DFT results

At the PBEsol level, O8SiSnTiZr [P-1] (remark: doubtful: it includes the strain energy of another functional's geometry) shows a mixing enthalpy with respect to C2/m TiSn2SiO8 and C2/m TiZr2SiO8 of 13.16 meV atom⁻¹.